Calculated properties

SrRh2H7 (I4/mmm), no spin / r2SCAN / crystallographic density Dx 4.92 g/cc / E_coh 3.09 eV per atom / density of states at the Fermi level 0.14 per eV per atom
Ti2TaB6 (R-3m) / r2SCAN / crystallographic density Dx 7.23 g/cc / formation energy ΔEcp relative to the most competing phases -12 meV atom⁻¹ / E_coh 7.06 eV per atom / density of states at the Fermi level 0.22 per eV per atom
MnRh₆B₃ (manganese rhodium boride) (P6₃mc) / r2SCAN / largest atom-resolved magnetic moment 3.79 μ_B / Js 0.00 T / absolute spin polarisation at the Fermi level 0.0 % / energy change from FM to the most stable non-FM ordering -14 meV per magnetic atom
intermetallic BaAu₂ (Pnma) / PBE / heat of formation -0.61 eV per atom
KPdTaSe₃ (potassium palladium tantalum selenide) (Cmcm) / optB86b-vdW / crystallographic density Dx 6.90 g/cc / formation energy ΔEcp relative to the most competing phases 82 meV atom⁻¹ / density of states at the Fermi level 0.24 per eV per atom
RbMnVO₄ (rubidium manganese vanadium oxide) (P6₃) / r2SCAN+U / calculated smallest valence-to-conduction band separation at the same k-point 3.00 eV
Ce₃Y₄O₁₂ (cerium yttrium oxide) (P1̄) / r2SCAN / crystallographic density Dx 5.86 g/cc / formation energy ΔEcp relative to the most competing phases 22 meV atom⁻¹ / E_coh 7.07 eV per atom
NaRu4O8 (I4/m) / PBEsol / phonon-limited resistivity along the most conductive direction at room temperature 92.07 uOhm cm / resistivity anisotropy ρ_max/ρ_min 5.14 / phonon contribution to the electrical resistivity at 77 K (Ziman formula) 26.30 uOhm cm / phonon-limited TCR at room temperature 0.399 % per K / τ_Drude(300 K) 8.6 fs / plasma frequency (PBEsol) 1.69 eV
intermetallic Li₂Zn₃Al₃ (F4̄3m) / r2SCAN / heat of formation 0.07 eV per atom
Fe2P-type Pt₂Ge, spin-paired calculation / r2SCAN / atomic volume 15.5 Å³ per atom
Cs2CuNiO4 (P42/m) / r2SCAN+U / atomic volume 17.5 Å³ per atom
thenardite (sodium sulfate) / r2SCAN / heat of formation -1.97 eV per atom [experiment: formation enthalpy -1384 kJ/mol (298 K)]